Computed values

- YSc2Ge6SbTe12 in C2/m: r2SCAN ion-clamped dielectric constant (r²SCAN) 17.36
- ScAg3Hg2 in P4/mmm: r2SCAN enthalpy of formation -0.2 eV per atom
- CaGaTaO5 in C2/c: HSE06 theoretical direct band gap 5.40 eV, density 5.89 g cm⁻³, formation energy with respect to competing phases -1 meV atom⁻¹
- Na3BiTe3 in P213: HSE06 theoretical band gap Eg 1.9 eV
- Na2TiTaAl4 in P4/mmm: r2SCAN bulk modulus K 62 GPa
- Ti2InBi in P4/nmm, no spin: r2SCAN density 7.28 g cm⁻³, cohesion energy 3.48 eV per atom, N(EF) 1.631 per eV per atom
- CaAu3Al7 in R-3c: r2SCAN enthalpy of formation -0.5 eV per atom
- Ba3Sc2O6 in I4/mmm: HSE06 theoretical direct band gap 3.42 eV, theoretical energy gap including spin-orbit interaction 3.42 eV
- Zr4CdAl3C5Bi2 in P-6m2: r2SCAN volume per atom 17 Å³ per atom
- SrMn3GaAl7Te16 in P1: HSE06 enthalpy of formation -0.7 eV per atom
- Bi2Ni(TeO6)(SeO4)2 in P-31c: HSE06 theoretical band gap Eg 1.7 eV
- CsNaF2 in Pnma, interstitial H: the study of a defect in HSE06 (on r2SCAN+rVV10's structures) depth of the hydrogen interstitial donor level below the conduction band edge, from HSE06 2.29 eV, HSE06 acceptor ionisation energy of the defect, measured from the top of the valence band 5.70 eV, HSE06 ionization energy of the deepest defect level, measured from the nearer band edge 2.29 eV